DFT results

Formula; Symmetry; Case; Method; Remark; Cleavage energy Ecl [J/m²]
SrMgBiI; R-3m, No. 166; two-dimensional (2D) nanosheet, 2-layer stack; HSE06+D3; -; 0.12
TiSnPtSe6; P312; sheet, 2 layers; rVV10; -; 0.37
Hf2ZrS4Se2; C2, No. 5; two-dimensional (2D) nanosheet, 3-layer stack; r2SCAN+D3(BJ); -; 0.35
TiP2S6; R3; sheet, 2 layers; HSE06+D3; -; 0.20
Bi5SbSe2Te7; Cm; sheet, 2 layers; r2SCAN+D3(BJ); -; 0.31
VPt2S3Se3; Cm, No. 8; two-dimensional (2D) nanosheet, layer count 1; r2SCAN+D3(BJ); -; 0.43
TiSn2S6; R-3; sheet, 2 layers; HSE06+D3; doubtful: the cells may differ in a second way, such as a distortion that only some of them made, so their differences needn't come from the stated change; 0.23
PdTeO3; P21/m, No. 11; two-dimensional (2D) nanosheet, 2-layer stack; r2SCAN+rVV10; -; 0.78
InGeS3; P-31m, No. 162; two-dimensional (2D) nanosheet, 4-layer stack; rVV10; -; 0.34
ZrTeS4; P2/m, No. 10; two-dimensional (2D) nanosheet, 2-layer stack; r2SCAN+D3(BJ); -; 0.32
ordered PtS1.5Se0.5; P2/m, No. 10; two-dimensional (2D) nanosheet, layer count 1; HSE06+D3; -; 0.33
CoC4N2H4Cl2; Cmmm, No. 65; two-dimensional (2D) nanosheet, 3-layer stack; r2SCAN+rVV10; doubtful: the cells may be in different spin or electronic states, so their differences needn't come from the stated change; 0.24
ordered AuBr0.5I0.5; P42cm, No. 101; two-dimensional (2D) nanosheet, layer count 1; rVV10; -; 0.36
Al2Si2P3Br3; P31m, No. 157; two-dimensional (2D) nanosheet, layer count 1; r2SCAN+D3(BJ); -; 0.20
ZnTe; R-3m, No. 166; two-dimensional (2D) nanosheet, 2-layer stack; PET-MAD-S 1.6+D3(BJ) (machine-learned potential); -; 0.32
SrH2S2; P-3m1, No. 164; two-dimensional (2D) nanosheet, 2-layer stack; rVV10; -; 0.28